Calculated properties

At the r2SCAN+rVV10 level, monoclinic RbCrP2Se4S3 in C2 shows a magnetic moment of 0.0 μB per atom.
At the DFT (r2SCAN) level, tetragonal Sc5Co2Rh in I4/mcm shows a magnetic moment of 0.0 μB per atom.